Q: What does DFT (r2SCAN) give for a complex of a silicon dopant on a hafnium site and a lanthanum dopant on a hafnium site in baddeleyite-type HfO2 (charge -1, atom: O with 1 Si at 1.67 Å, 1 Hf at 2.13 Å and 1 La at 2.38 Å, 1.7 Å from the defect)?
A: The Bader charge of O (ground state) is -1.49 e and the change in the Bader charge of O (from the perfect crystal) is -0.20 e.

Q: What does LAK on r²SCAN geometries give for an O atom (bonded to 2 In and 2 Zn; 2.35 Å from the defect) at interstitial H (charge +1; as a hydroxyl; nearest metals In at 2.5 Å, In at 2.6 Å, In at 2.7 Å, Ga at 2.7 Å and Zn at 3.0 Å) in amorphous In-Ga-Zn oxide (In:Ga:Zn = 5:1:6) (remark: such values missed their lab check; a learned potential made the glass)?
A: The quadrupole coupling C_Q of ¹⁷O is 3.12 MHz.

Task: estimate the LAK ΔSCF on r²SCAN geometries result for a Zn atom (neighbours O at 1.92, 1.93, 2.03 and 2.06 Å; nearest metal In at 3.12 Å) in amorphous InZnO_x (In/Zn = 1/1) (undefected host, quenched structure no. 7) (remark: not checked against measurements; a learned potential made the glass).
Answer: core-level Zn 2p binding-energy shift (relative to its element's mean in the defect-free film) -0.06 eV

Q: What does LAK on r²SCAN geometries give for an In atom (neighbours O at 2.13, 2.13, 2.14, 2.28 and 2.31 Å; nearest metal Zn at 2.97 Å; 2.2 Å from the defect) at an O vacancy with one H 2.0 Å away (charge 0; as H on metal; the missing O was bonded to 2 In and 2 Zn; the metals nearest to the vacant site are Zn at 1.9 Å, In at 2.0 Å, In at 2.2 Å, Zn at 3.0 Å and Zn at 3.3 Å) in amorphous InZnO_x (In/Zn = 1/2) (remark: a learned potential made the glass; it may ionize in a larger cell; this form is never the stable one in HSE06)?
A: The net s spin on the atom (in its PAW sphere) is 0.019 electrons, the net p spin on the atom (in its PAW sphere) is 0.022 electrons and the net d spin on the atom (in its PAW sphere) is 0.007 electrons.

Task: estimate the spin-polarized r²SCAN+rVV10 on geometries relaxed without spin result for a w-Al0.86Sc0.14N(0001) parallel-plate capacitor (MoSi2(110) plates, shorted, V = 0) (8 cation planes thick, ordered alloy with zigzag chains of the rarer cation, tetragonal MoSi2 strained to fit the film, abrupt single-domain model) (remark: the same calculation in r2SCAN+rVV10 missed its lab check; the electrode is strained by up to 7.5%; an electrode reconstructed; includes any change in the interface's bonding).
Answer: change in the electron barrier on polarization switching (pointing away from the electrode minus toward it) -0.20 eV

Task: estimate the RPBE on rescaled rev-vdW-DF2 geometries result for S migration (inward) at tetragonal MoSi2(112) (Si termination) (1.2 S/nm², most stable site at depth ≤ 2.15 Å → most stable site at 2.15–4.3 Å depth) (remark: not checked against measurements; metastable, as a structure with a displaced host atom lies over 1 eV lower; the saddle leads to a state with a displaced host atom; not the effective barrier, as the route passes a lower minimum that would trap the atom).
Answer: energy of the saddle point relative to the starting site (without zero-point energy) 2.31 eV

Q: What does hybrid DFT (HSE06) give for an N atom (bonded to 2 Si at 1.67 to 1.73 Å and 1 Al at 1.85 Å; bonded to the added Al; 2.9 Å into the amorphous Si3N4 from the interface) at a Si dangling bond (backed by three N) with Al in place of the Si (charge -3; spin moment 1 μB; 2.1 Å into the amorphous Si3N4 from the interface) in a stack of SiO2-covered Si3N4 (remark: one small model of the interface)?
A: The intrinsic-atomic-orbital (IAO) charge of N (ground state) is -1.15 e.

Task: estimate the rev-vdW-DF2 result for an ordered monolayer of the sulfonic acid C6H6O3S (R-SO3H → RSO3* + H*, R = phenyl, H* on a surface anion) on uncoated Cu2O(111) substrate (4.84 molecules/nm², 3 per cell) (remark: this kind of calculation missed its lab check; such changes were mostly too negative; a non-stoichiometric surface may be more stable; not every molecule is bonded to the surface; protons moved, so the layer isn't quite the equation's product; includes a rearrangement of the surface).
Answer: change in work function on coating (the step in the vacuum level, with no band bending) 0.34 eV

Q: What does HISS give for a platinum dopant on a zirconium site in m-ZrO2 (N↑ − N↓ equivalent to 0 μB at q = -2 and 1 μB at q = -3) (remark: one charge is never the lowest (negative U); such values missed their lab check)?
A: The vertical photoionization energy (electron release from charge -3) is 2.10 eV.

Task: estimate the r²SCAN + one-dimensional multiphonon theory with HSE06 coupling result for Mg on Ge's site in alpha-quartz GeO2 (space group P3121) (net spin 1 μB at charge +1 and 0 μB at charge 0) (remark: it has rearranged away from the named sites; the same atoms are lower as another defect; from an extrapolated curve; such values missed their lab check badly, and real capture can be far faster).
Answer: direct multiphonon capture cross-section at 300 K (hole capture at charge 0) 2.4e-15 cm²

Task: estimate the HSE06-D3(BJ)//r²SCAN+rVV10 with a CCSD(T) cluster correction result for the etch step (*O)2SiF2 + HF(g) + iPrOH(g) → (*O)SiF3 + *OH + CH3(CH(CH3)(OH))(g) (HF breaking the Si-O back bond, with iPrOH as the proton's relay; once the site has reacted with 1 HF) on a-SiO2 (4.1 OH/nm²) (attack on the 1.61 Å bond of the Si with pre-reaction bonds to F (1.57, 1.58 Å) and O (1.60, 1.61 Å), in a cell of 1.45 nm²) (remark: not checked against measurements; one patch of a glass that a learned potential made; one site of one small amorphous model; the surface is metastable, as it has a lower form).
Answer: co-adsorption energy of both molecules before reaction (negative if bound) -1.56 eV

Q: What does r²SCAN+rVV10 give for one He atom in a-SiOₓ (x = 1.75, Si40O70 model) (at rest in the deepest energy well of a single cell, centered 3.08 Å from the closest atom of the undisturbed matrix, with a closest contact of 3.10 Å between He and O) (remark: the glass is a bond-switching model)?
A: The harmonic wavenumber of the guest with the glass held still (highest mode) is 90 cm-1.

Task: estimate the rev-vdW-DF2 with HSE06 band edges result for an iodine dopant on an arsenic site in Al4Sb3As (space group P-43m) (ordered compound, μi set to the pure elements) (remark: not converged with the cell's size; not checked against measurements).
Answer: formation energy with Fermi level in mid gap 1.70 eV and most stable charge with Fermi level in mid gap 2 e

Q: What does RPBE give for Y in bcc Mo at the Σ = 3 symmetric tilt boundary, GB plane (111), rotation axis [1-10] (solute concentration at the boundary of 1 atom/0.69 nm²) (remark: the same calculation in r2SCAN missed its lab check)?
A: The segregation energy from a substitutional site in bulk Mo (negative if bound) (most stable site) is -1.19 eV.

Q: What does harmonic transition-state theory on rev-vdW-DF2 give for the reaction Al(N(CH3)2)3* → Al(N(CH3)2)2* + N(CH3)2* on Al/Ni-terminated NiAl(110) precovered with 4.3 N(CH3)2 per nm² (cell cross-section 1.64 nm^2) (remark: this method missed its lab check on clean surfaces' barriers; the barrier may be far too high, as the path may not begin at the reactant's lowest pose; the saddle has no imaginary mode on a rigid slab; the layer rearranges into a higher form than its reference, and a lower one may exist; the search may have missed a lower arrangement of the layer; may be too fast, as any rise to the separated fragments isn't counted)?
A: The log10 of the forward rate constant in s⁻¹ (200 °C) is -18.0, the log10 of the forward rate constant in s⁻¹ (300 °C) is -13.5, the log10 of the forward rate constant in s⁻¹ (400 °C) is -10.4 and the log10 of the reaction probability per collision from the gas (300 °C, if the layer doesn't block it) is -25.4.

Task: estimate the r²SCAN+rVV10 result for polar orthorhombic (Pca21) HfO2 with Gd on 12.5% of the cation sites and compensating vacancies on 3.12% of the O sites ((111) film at 0% biaxial strain, one quasi-random Hf28Gd4O62 cell, uniform polarization reversal with the polar and spacer layers swapping roles).
Answer: mean travel of the anions relative to the cations 0.481 Å and effective charge of an anion over its travel -1.96 e